r²SCAN+rVV10 gives hexagonal RbScCl$_{3}$ (P6$_{3}$/mmc, no. 194) a density of 3.00 g/cm³, an energy above competing phases of 11 meV/atom, a cohesive energy of 4.11 eV/atom and a states at Fermi level of 0.34 per eV per atom.